First-principles data

## CoNi₃B₄ (space group Cm, no. 8)
mBEEF results
remark: doubtful: it includes the strain energy of another functional's geometry
energy of mixing from NiB and CoB in the Cmcm structure: -0.768 meV/atom